Computed values

pristine W(110), reaction AlCl3 → AlCl2* + Cl* at a full inhibitor layer of butanethiol (bound by BuSH → C4H9* + S* + ½ H2; 2.7 per nm²), cell footprint 1.48 nm² / r²SCAN+rVV10 (remark: an unconfirmed saddle; the inhibitors move aside, over an unknown barrier) / Bader charge of the reacting W atom at the transition state: 0.13 e / Bader charge of the reacting Al atom at the transition state: 1.88 e / Bader charge of the reacting Cl atom at the transition state: -0.67 e